First-principles data

Ga$_{2}$BP$_{3}$ [Cm]; PET-OMat-S (machine-learned potential); Debye temperature (elastic): 522.1 K
Cs2RuO2Cl4 [I4/mmm], (100) surface, 14.5 Å film; DFT-PBEsol; ionization potential: 6.24 eV
BiCsSTe [R3m]; sX-LDA; calculated electronic band gap: 1.53 eV
Mn-Fe-Co compound Mn$_{3}$Fe$_{2}$Co$_{2}$ [R$\bar{3}$m], (11$\bar{2}$0) surface, 3.6 Å film; DFT-PBEsol (remark: doubtful); average DOS within approximately ±0.2 eV of the Fermi level: 1.265 states/eV per atom; spin polarization near the Fermi level: -16.86 %; maximum spin magnetic moment on a single atom: 3.372 μ_B
Ti-Ru-Ir compound Ti$_{6}$Ru$_{5}$Ir [Immm], substitutional Mn on the Ti site (next to 2 Ir and 6 Ru), 1 in 12; r2SCAN+rVV10; average DOS within approximately ±0.4 eV of the Fermi level: 0.265 states/eV per atom; spin polarization near the Fermi level: 10.07 %; net spin magnetisation per cell: 4.739 μ_B; maximum spin magnetic moment on a single atom: 4.046 μ_B
(100)-oriented Pd$_{2}$CaGeSi surface [I4mm], 8.4 Å film; DFT-HSE06; average DOS within approximately ±0.2 eV of the Fermi level: 0.435 states/eV per atom
(010)-oriented ordered In$_{0.2}$Ga$_{0.2}$Al$_{0.6}$Sb surface [Imm2], 4.4 Å film; DFT-HSE06; ionization potential: 5.30 eV
ordered Rb$_{0.5}$Na$_{0.5}$MgBi [P4mm], neutral missing Na atom, 24-atom cell; mBEEF (remark: doubtful); net spin magnetisation per cell: 0.330 μ_B; maximum spin magnetic moment on a single atom: 0.028 μ_B